The Be_Hf defect in monoclinic HfO2 (space group P21/c) (charge -1, spin 1/2, about C1 symmetry, nucleus: O with 3 Hf at 2.11 to 2.24 Å and 1 O at 2.19 Å, with the most spin) was studied in HSE06 hybrid DFT (remark: this charge is never the stable one), where its PAW-sphere p spin population of the atom equals 0.553 electrons.